Computed values

Q: What does LDA on r2SCAN+rVV10 geometries give for a shorted FeCAP made of (001)-oriented Pca21 ZrO2 and Ir(110) electrodes (8 cation planes thick, fcc Ir strained to fit the film, abrupt single-domain model, polarization counted from cubic fluorite, polarized from bottom to top, with one O moved from the film's outermost layer into the electrode at the bottom interface, one per 80 Å², neutral cell) (remark: the same calculation in r2SCAN+rVV10 missed its lab check)?
A: The film-to-electrode O transfer energy ΔE is 4.37 eV.